DFT-PBEsol run on ZrHf3Si8 (Cm) finished: formation energy per atom = -0.7 eV atom⁻¹
DFT-PBEsol run on SrGe2 (P-3m1) finished: formation energy per atom = -0.5 eV atom⁻¹